Computed values

Formula  Symmetry  System  Theory  Result
Cs$_{5}$RbCl$_{6}$  P$\bar{3}$m1  (10$\bar{1}$0) face, 12.6 Å thick layer  PBEsol  surface energy per unit area 0.28 J m-2
chalcopyrite copper indium selenide  I$\bar{4}$2d  $\mathrm{Ga_{In}}$ center, 1 of 8 replaced  LDA  calculated E$_{gap}$ (HOMO-LUMO) 0.000 eV